rev-vdW-DF2//r2SCAN+rVV10 gives a full inhibitor layer of butylphosphonic acid (bound by BuPO3H2 + OH* → PC4H10O3* + H2O) on amorphous MoO₃ with 4.1 OH/nm² (model of the native oxide on Mo) (3.4 molecules per nm² in a 1.46 nm² surface cell) (remark: r2SCAN+rVV10 missed its lab check on layers' densities and losses; one patch of a glass that a learned potential made; sensitive to the site; some protons have moved) a mean reaction energy per molecule of -0.68 eV and a reaction energy of putting back the most weakly held molecule of -0.73 eV.
rev-vdW-DF2 predicts that SiBrCH3 adsorbed on Si-terminated TiSi(210) (axes b < c < a) has a net Bader charge on the adsorbate of -0.39 e, a work function change on adsorption (one adsorbate per 0.97 nm²) of -0.23 eV and a highest harmonic wavenumber of the adsorbate of 3035 cm-1.
r2SCAN with half a core hole predicts that an O atom (neighbours Zn at 1.98 Å (which has 5 O), Zn at 2.06 Å (4 O), In at 2.13 Å (5 O), In at 2.17 Å (6 O)) in amorphous In-Ga-Zn oxide (In:Ga:Zn = 5:1:3) (defect-free, quenched sample 1, 1 eV broadening, energy scale calibrated to ZnO's measured peak) (remark: such values missed their lab check; a learned potential made the glass) has an onset of the O K-edge absorption (where the cross-section reaches 0.25 Mb) of 531.78 eV, a centroid of the O K-edge absorption (over 528 to 548 eV) of 538.47 eV, a peak energy of the O K-edge absorption (1st of 3 peaks) of 533.6 eV, a peak energy of the O K-edge absorption (2nd of 3 peaks) of 536.9 eV and a peak energy of the O K-edge absorption (3rd of 3 peaks) of 540.7 eV.
HSE06//r2SCAN+rVV10 gives initially clean m-HfO₂(1̄11) with an adsorbed HBr density of 3.1 × 10¹⁴ cm⁻² (surface unit cell of 1.31 nm²) (remark: a rebuilt layer, which a real surface needn't reach) a highest occupied level of the slab (relative to vacuum) of -7.66 eV and a lowest unoccupied level of the slab (relative to vacuum) of -2.40 eV.
r²SCAN gives an O atom (bonded to 1 Ga and 2 Zn; 3.14 Å from the defect) at an O vacancy (charge +2; the missing O was bonded to 2 Ga and 2 Zn; nearest metals Ga at 2.5 Å, Zn at 2.6 Å, Zn at 3.0 Å, Ga at 3.1 Å and Zn at 3.1 Å) in amorphous Ga-Zn-O with Ga:Zn = 1:1 (remark: not checked against measurements; a learned potential made the glass; without the cell's charged background, about 0.2 eV higher per unit of positive charge; with the core hole its sign may differ) an initial-state O 1s binding-energy shift (relative to its element's mean in the defect-free film) of -0.43 eV and an initial-state O 1s binding-energy shift (relative to the same atom without the defect) of -0.06 eV.
PBE0-D3(BJ)//ωB97X-D3(BJ) gives gaseous Ta(NH2)5 (name: pentaamidotantalum) (remark: not checked against measurements) a vertical ionization energy of 8.04 eV, an adiabatic ionization energy of 7.44 eV, an adiabatic electron affinity of -0.08 eV and an anion vertical detachment energy of 0.46 eV.
r2SCAN+rVV10 predicts that the reaction HfCl4 → HfCl3* + Cl* at a full inhibitor layer of acetylacetone (enol) (bound by Hacac → C5H7O2* + H*; 2.6 per nm²), less one molecule per cell, on pristine C54-TiSi₂(001) (1.57 nm² surface unit cell) (remark: not checked against measurements; from a constrained structure, not a true saddle; the slab has a lower form) has a transition-state energy (relative to the separated reactants) of -2.66 eV, an activation barrier (from the adsorbed state) of 0.34 eV and a shift of the transition-state energy by the inhibitor (inhibited less uninhibited surface, each at its best site) of 0.74 eV.
r2SCAN-D4//ωB97X-D3(BJ) predicts that dissociative ionization of gas-phase MoF₅(NH₂) by electron impact to give MoF₄(NH₂)⁺ + F + 2e⁻ (remark: not checked against measurements) has a thermochemical threshold energy at 0 K of 12.73 eV.
r2SCAN+rVV10 with spin–orbit coupling gives the Se adatom adsorbed above the outer S atomic plane of free-standing monolayer Janus 2H-MoSSe (remark: such values missed their lab check) a transition level above valence band (+1/0) of -0.25 eV, a transition level below conduction band (+1/0) of 1.85 eV and a transition level relative to the vacuum level (+1/0) of -6.07 eV.
r2SCAN+rVV10//rev-vdW-DF2 predicts that N atom transfer from adsorbed CCN to the Si-terminated NiSi₂(111) surface, leaving C2* (remark: not checked against measurements) has a reaction energy (each species adsorbed separately) of 1.54 eV.
ωB97M-V//ωB97X-D3(BJ) predicts that gaseous WF3⁻ (anion of: tungsten trifluoride) has a ground-state spin multiplicity of 3.
r2SCAN+rVV10 predicts that polar orthorhombic (Pca21) Hf0.5Zr0.5O2 with Y on 6.25% of the cation sites and Ta on 6.25% of the cation sites ((001) film at -2% biaxial strain, one quasi-random Hf14Zr14Y2Ta2O64 cell, single domain, axis 1 the long one and 3 along the polarization as counted from fluorite) (remark: not checked against measurements) has a piezoelectric constant d33,f of a clamped film (along its normal) of -2.28 pm/V.
r2SCAN+rVV10 predicts that a supported Au_2 cluster on bare MgO(100) (most stable three-dimensional or standing geometry) has a shortest Au-Au distance within the cluster of 2.47 Å, a shortest distance to a surface O atom of 2.11 Å, a net Bader charge on the cluster of -0.31 e, a net Hirshfeld spin moment on the cluster of 0.0 μB and an adhesion energy against the free cluster frozen in this shape (positive if bound) of 1.97 eV.
PBEsol on HSE06 geometries gives substitutional cobalt on the indium site in bixbyite In₂O₃ (Ia3̄, cubic) (charge +1, spin 1/2, on the In site with 6 O at a mean 2.18 Å, about S6 symmetry, nucleus: In with 6 O at 2.14 to 2.23 Å, 6.35 Å from the atom with the most spin, mean of 6 alike) a quadrupole coupling eQVzz/h of ¹¹⁵In of -101 MHz and a net spin on the atom (in its Voronoi cell) of 0.000 electrons.
LDA gives w-GaN:Gd with Gd at 33.3% of cation sites ((0001) layer biaxially strained by +1%, one Ga₃₂Gd₁₆N₄₈ quasirandom cell, no configurational averaging) (remark: not checked against measurements) a longitudinal sound speed along c at open circuit of 5.82 km/s.
ωB97M-V without VV10//ωB97X-D3(BJ) predicts that gaseous Ir(allyl)2 (name: bis(allyl)iridium) has a dipole moment of 0.28 D.